DFT results

- MoO2Br adsorbed on Si-terminated Mo3Si(110) precovered with 20.7 Si per nm², 1.35 nm² cell: rev-vdW-DF2 (remark: the surface itself rearranges; the layer rearranges into a lower form than its reference; an adsorbed state may be short-lived; the layer is metastable) nearest-neighbour Mo_ads–Si_surf distance 2.48 angstrom, nearest-neighbour O_ads–Si_surf distance 1.67 angstrom, intra-adsorbate Mo–Br bond length 2.54 angstrom, r_max(Mo–O), adsorbate-internal bonds 1.97 angstrom